First-principles data

According to HSE06 hybrid DFT, tetragonal InGa2AlSb4 (#82) has a V/N of 30 Å^3/atom.
At the rSCAN level, tetragonal Rb2CaBr2I2 (#139) shows a formation energy of -2.1 eV/atom.
According to DFT (PBEsol), orthorhombic PdSiS (#29) has a formation energy of -0.6 eV/atom.
According to PET-OMAD-S (machine-learned potential), orthorhombic Sn3Si6C (#44) (biaxial ε_∥ = +0.5%, (001) plane) has an energy relative to the unstrained structure of 0.412 meV atom⁻¹ and an average in-plane stress (tensile positive) of 0.596 GPa.
According to DFT (PBEsol), rhombohedral La4NiAg2Ga (#166) has a calculated E_gap of 0.0 eV.
At the DFT-LDA level, tetragonal Ru2CoNiAl4 (#123) (remark: doubtful: it includes the strain energy of another functional's geometry) shows a formation energy of -0.7 eV/atom.
At the MACE-MPA-0 (machine-learned potential) level, orthorhombic Ca2Rh2Zn (#71) shows a formation energy of -0.5 eV/atom.
At the r2SCAN meta-GGA level, monoclinic In2AlPAs2 (#6) (+2% [001] uniaxial strain) shows a calculated E_gap of 0.7 eV.